First-principles data

V<sub>9</sub>CN<sub>8</sub> in P-6m2 by r2SCAN → calculated density 6.28 g/cm³, energy relative to competing phases 49 meV per atom, cohesive energy E<sub>c</sub> 6.11 eV atom⁻¹, DOS at E<sub>F</sub> 0.34 per eV per atom
Ti5O9 in C2/m by r2SCAN → calculated density 4.14 g/cm³, energy relative to competing phases 34 meV per atom, cohesive energy E<sub>c</sub> 6.74 eV atom⁻¹, DOS at E<sub>F</sub> 0.29 per eV per atom [expt.: Ti5O9 (triclinic, P-1): density = 4.31 g/cm³ (X-ray density), cohesive energy = 6.5731 eV per atom (0 K)]
Al<sub>6</sub>(C<sub>3</sub>H<sub>8</sub>N<sub>6</sub>)F<sub>20</sub>·2H<sub>2</sub>O in P1 by r2SCAN+rVV10 → calculated density 2.65 g/cm³, energy relative to competing phases 41 meV per atom, cohesive energy E<sub>c</sub> 4.84 eV atom⁻¹
PdMg<sub>5</sub>Sr in Cmcm by r2SCAN → calculated density 3.12 g/cm³, energy relative to competing phases 41 meV per atom, cohesive energy E<sub>c</sub> 2.31 eV atom⁻¹, DOS at E<sub>F</sub> 0.40 per eV per atom
WIr<sub>2</sub>O<sub>6</sub> in P321 by r2SCAN+U → calculated density 11.47 g/cm³, energy relative to competing phases 123 meV per atom
Sn<sub>2</sub>BiO<sub>6</sub> in P4<sub>2</sub>/mnm by r2SCAN → calculated density 7.62 g/cm³, energy relative to competing phases 83 meV per atom, cohesive energy E<sub>c</sub> 4.41 eV atom⁻¹, DOS at E<sub>F</sub> 0.24 per eV per atom
SnCa<sub>2</sub>GeTe<sub>4</sub> in Imma, without spin polarization by r2SCAN+rVV10 → calculated density 5.27 g/cm³, cohesive energy E<sub>c</sub> 3.73 eV atom⁻¹
LiBAs in P-3m1 by r2SCAN → calculated density 3.69 g/cm³, energy relative to competing phases 322 meV per atom, cohesive energy E<sub>c</sub> 3.68 eV atom⁻¹